Ba2GaTaO6 [Fm-3m, No. 225] | SevenNet-l3i5 (machine-learned potential) | E_f -2.71 eV per atom
Pb4Zr3O10 [I4/mmm, No. 139] | DFT-LDA (remark: doubtful: it includes the strain energy of another functional's geometry) | E_f -2.64 eV per atom
Ir3Pd5 [Cmmm] | vdW-DF2 | E_f 0.13 eV per atom
Mg4Pt2GaGe [P-6m2, No. 187] | MACE-MPA-0 (machine-learned potential) | E_f -0.62 eV per atom